1. Zr2AuZn2Al3 intermetallic (Fmm2, orthorhombic): DFT-r2SCAN calculated band gap 0.0 eV
2. thallium(I) sulfide (Tl2S) (P31m, trigonal): rev-vdW-DF2 calculated band gap 0.9 eV [experiment: Tl2S (R-3): band gap 1.2 eV]